Calculated properties

[HSE06] α-Al2O3 in R-3c, Ge on Al's site next to a vacancy of Al, charge -1, spin 1/2, about C1 symmetry, nucleus: O with 4 Al at 1.87 to 2.02 Å, 2.5 Å from the atom with the most spin: isotropic ¹⁷O hyperfine coupling a = -16.2 MHz, axial ¹⁷O hyperfine coupling b (A∥ = a + 2b) = -18.1 MHz, quadrupole coupling eQVzz/h of ¹⁷O = -1.09 MHz, field-gradient asymmetry η = 0.83, net spin on the atom (in its Voronoi cell) = 0.101 electrons, net s spin on the atom (in its PAW sphere) = 0.003 electrons
[DD-PBE0 on HSE06 geometries] HfSiO4 in I41/amd, N on O's site, charge +2, spin 1/2, about C1 symmetry, nucleus: O with 1 Si at 1.60 Å and 2 Hf at 2.14 to 2.33 Å, 2.48 Å from the atom with the most spin (remark: a lower, rearranged state exists): isotropic ¹⁷O hyperfine coupling a = -7.42 MHz, axial ¹⁷O hyperfine coupling b (A∥ = a + 2b) = -8.94 MHz, quadrupole coupling eQVzz/h of ¹⁷O = -2.97 MHz, net spin on the atom (in its Voronoi cell) = 0.049 electrons
[r2SCAN on HSE06 geometries] HfZrO4 in Pc, Si on Hf's site, polar orthorhombic phase, Hf and Zr in alternate (001) planes, charge -1, spin 1/2, about C1 symmetry, nucleus: O with 1 Si at 1.67 Å, 1 Hf at 2.17 Å and 1 Zr at 2.24 Å, 1.67 Å from the atom with the most spin (remark: in a test radical the isotropic part was over 25% off the all-electron value): isotropic ¹⁷O hyperfine coupling a = -68.0 MHz, axial ¹⁷O hyperfine coupling b (A∥ = a + 2b) = -10.5 MHz
[DD-PBE0 on HSE06 geometries] low quartz (silica), carbon–germanium defect pair (CO–GeSi), charge -1, spin 1/2, about C1 symmetry, nucleus: O with 2 Si at 1.61 to 1.62 Å, 3.53 Å from the atom with the most spin: isotropic ¹⁷O hyperfine coupling a = -3.12 MHz, axial ¹⁷O hyperfine coupling b (A∥ = a + 2b) = -0.69 MHz, quadrupole coupling eQVzz/h of ¹⁷O = -5.68 MHz, net spin on the atom (in its Voronoi cell) = 0.009 electrons
[r2SCAN on HSE06 geometries] monoclinic ZrO2 in P21/c, Ti on Zr's site, charge +1, spin 1/2, about C1 symmetry, nucleus: O with 1 Ti at 1.86 Å and 2 Zr at 2.19 to 2.24 Å, 2.61 Å from the atom with the most spin (remark: a lower, rearranged state exists; in a test radical the isotropic part was over 25% off the all-electron value): isotropic ¹⁷O hyperfine coupling a = -17.9 MHz, axial ¹⁷O hyperfine coupling b (A∥ = a + 2b) = -16.2 MHz
[PBEsol on HSE06 geometries] cubic Y2O3 in Ia-3, N on O's site, charge 0, spin 1/2, about C1 symmetry, nucleus: O with 4 Y at 2.22 to 2.34 Å, 4.6 Å from the atom with the most spin: isotropic ¹⁷O hyperfine coupling a = -6.33 MHz, axial ¹⁷O hyperfine coupling b (A∥ = a + 2b) = -4.49 MHz, quadrupole coupling eQVzz/h of ¹⁷O = -0.57 MHz, net spin on the atom (in its Voronoi cell) = 0.029 electrons
[HSE06] α-quartz germanium dioxide, substitutional nitrogen on the oxygen site (NO), charge +1, spin 1, about C1 symmetry, nucleus: O with 2 Ge at 1.72 to 1.76 Å, 2.85 Å from the atom with the most spin (remark: a lower, rearranged state exists): isotropic ¹⁷O hyperfine coupling a = -1.85 MHz, axial ¹⁷O hyperfine coupling b (A∥ = a + 2b) = -1.83 MHz, quadrupole coupling eQVzz/h of ¹⁷O = -7.58 MHz, field-gradient asymmetry η = 0.53, net spin on the atom (in its Voronoi cell) = 0.017 electrons, net s spin on the atom (in its PAW sphere) = 0.001 electrons
[r2SCAN on HSE06 geometries] InGaZnO4 (IGZO) in P2/m, No. 10, aluminum–vacancy defect pair (AlGa–VGa), Ga and Zn ordered in rows, charge -2, spin 1/2, about Cs symmetry, nucleus: O with 1 Al at 1.81 Å and 2 Zn at 1.90 Å, 2.57 Å from the atom with the most spin (remark: in a test radical the isotropic part was over 25% off the all-electron value): isotropic ¹⁷O hyperfine coupling a = -40.1 MHz, axial ¹⁷O hyperfine coupling b (A∥ = a + 2b) = -33.1 MHz
[PBEsol on HSE06 geometries] beta-gallium oxide, substitutional copper on the gallium site (CuGa), charge -1, spin 1/2, on the Ga site with 6 O at a mean 2.00 Å, about C1 symmetry, nucleus: O with 3 Ga at 1.83 to 2.01 Å and 1 Cu at 2.25 Å, 2.25 Å from the atom with the most spin: isotropic ¹⁷O hyperfine coupling a = -4.55 MHz, axial ¹⁷O hyperfine coupling b (A∥ = a + 2b) = -3.72 MHz, quadrupole coupling eQVzz/h of ¹⁷O = 3.49 MHz, net spin on the atom (in its Voronoi cell) = 0.018 electrons
[DD-PBE0 on HSE06 geometries] bixbyite In2O3 in Ia-3, Cu on In's site, charge 0, spin 1, on the In site with 6 O at a mean 2.18 Å, about S6 symmetry, nucleus: O with 1 Cu at 2.06 Å and 3 In at 2.16 to 2.22 Å, 2.06 Å from the atom with the most spin, mean of 6 alike: isotropic ¹⁷O hyperfine coupling a = -23.4 MHz, axial ¹⁷O hyperfine coupling b (A∥ = a + 2b) = -13.0 MHz, quadrupole coupling eQVzz/h of ¹⁷O = -3.04 MHz, net spin on the atom (in its Voronoi cell) = 0.151 electrons
[PBEsol on HSE06 geometries] monoclinic HfO2 in P21/c, Si on Hf's site, charge +1, spin 1/2, about C1 symmetry, nucleus: O with 1 Si at 1.79 Å and 2 Hf at 2.39 to 2.51 Å, 2.19 Å from the atom with the most spin: isotropic ¹⁷O hyperfine coupling a = -39.0 MHz, axial ¹⁷O hyperfine coupling b (A∥ = a + 2b) = -63.1 MHz, quadrupole coupling eQVzz/h of ¹⁷O = 6.56 MHz, net spin on the atom (in its Voronoi cell) = 0.406 electrons
[PBEsol on HSE06 geometries] hexagonal lanthanum oxide, oxygen vacancy (VO), charge +1, spin 1/2, on the O site with 6 La at a mean 2.73 Å, about D3d symmetry, nucleus: O with 4 La at 2.30 to 2.45 Å, 2.3 Å from the atom with the most spin, mean of 6 alike: isotropic ¹⁷O hyperfine coupling a = -4.45 MHz, axial ¹⁷O hyperfine coupling b (A∥ = a + 2b) = -0.54 MHz, quadrupole coupling eQVzz/h of ¹⁷O = -0.52 MHz, net spin on the atom (in its Voronoi cell) = 0.005 electrons
[r2SCAN on HSE06 geometries] beta-Si3N4 in P63/m, interstitial H next to interstitial O, charge 0, spin 1/2, about C1 symmetry, nucleus: O with 1 H at 0.97 Å, part of the defect and with the most spin (remark: this charge is never the stable one; in a test radical the isotropic part was over 25% off the all-electron value): isotropic ¹⁷O hyperfine coupling a = -87.1 MHz, axial ¹⁷O hyperfine coupling b (A∥ = a + 2b) = -99.6 MHz
[PBEsol on HSE06 geometries] rutile tin dioxide in P42/mnm, No. 136, substitutional gallium on the tin site (GaSn), charge +1, spin 1, about C2v symmetry, nucleus: O with 1 Ga at 1.98 Å and 2 Sn at 2.09 Å, 2.8 Å from the atom with the most spin, mean of 2 alike (remark: not a gapped ground state in this method): isotropic ¹⁷O hyperfine coupling a = -1.06 MHz, axial ¹⁷O hyperfine coupling b (A∥ = a + 2b) = -5.30 MHz, quadrupole coupling eQVzz/h of ¹⁷O = 5.32 MHz, net spin on the atom (in its Voronoi cell) = 0.093 electrons
[PBEsol on HSE06 geometries] Si2N2O (disilicon dinitride oxide) in Cmc21, No. 36, oxygen–silicon divacancy (VO–VSi), charge -1, spin 1/2, about C1 symmetry, nucleus: O with 2 Si at 1.61 to 1.63 Å, 2.79 Å from the atom with the most spin: isotropic ¹⁷O hyperfine coupling a = 3.27 MHz, axial ¹⁷O hyperfine coupling b (A∥ = a + 2b) = -0.19 MHz, quadrupole coupling eQVzz/h of ¹⁷O = -5.08 MHz, net spin on the atom (in its Voronoi cell) = -0.001 electrons